Calculated properties

GGA-PBE gives ZrMoS4 in P-6m2 (remark: doubtful: it includes the strain energy of another functional's geometry) an enthalpy of formation of -1.12 eV/atom.